Q: What does HSE06@PBE give for edgarbaileyite (Hg6O7Si2) (-0.8% uniaxial strain along [100])?
A: The calculated band-gap energy is 2.13 eV.

Q: What does HSE06@PBE give for YAl7N8 (P4/mmm)?
A: The calculated band-gap energy is 1.68 eV.

Task: estimate the r²SCAN result for Mg5S6Zn (C2/m, no. 12) (-1% uniaxial strain along [100]).
Answer: calculated band-gap energy 2.38 eV

Task: estimate the PBE result for Ag11CuSn4 (Pmm2, no. 25) (+2.4% biaxial strain in the (001) plane).
Answer: calculated band-gap energy 0.00 eV